Simulation summary

zinc-blende GaP (F-43m), vanadium (V, which isn't a vacancy) on Ga's site, in its lowest form at each charge; hybrid DFT (HSE06) (remark: not checked against measurements); formation energy change ΔE_form of the defect in charge state 0 for a -1.5% hydrostatic change in cell volume: 19 meV; formation energy change ΔE_form of the defect in charge state 0 for a +1.5% hydrostatic change in cell volume: -18 meV; change in defect formation energy at -2% biaxial strain in the (001) plane, most favorable orientation, charge state 0: 16 meV; change in defect formation energy at +2% biaxial strain in the (001) plane, most favorable orientation, charge state 0: -36 meV; formation energy at -1% strain under [110] uniaxial stress relative to the unstrained crystal, charge state 0, energetically most favourable orientation: 5 meV; formation energy at +1% strain under [110] uniaxial stress relative to the unstrained crystal, charge state 0, energetically most favourable orientation: -8 meV
β-silicon nitride, C_Si–C_Si center, lowest-energy configuration for each charge state; hybrid DFT (HSE06) (remark: the supercell may bias an open shell's anisotropy; not checked against measurements); change in defect formation energy at -1.5% volumetric strain under hydrostatic deformation, charge state +1, Fermi level at the VBM: -378 meV; change in defect formation energy at +1.5% volumetric strain under hydrostatic deformation, charge state +1, Fermi level at the VBM: 358 meV; change in defect formation energy at -2% biaxial strain in the (001) plane for charge state +1, with the Fermi level at the VBM: -455 meV; change in defect formation energy at +2% biaxial strain in the (001) plane for charge state +1, with the Fermi level at the VBM: 305 meV; strain-induced shift in formation energy for the lowest-energy defect orientation, uniaxial stress along [100], -1% strain, q = +1, E_F = E_VBM: -165 meV; strain-induced shift in formation energy for the lowest-energy defect orientation, uniaxial stress along [100], +1% strain, q = +1, E_F = E_VBM: -56 meV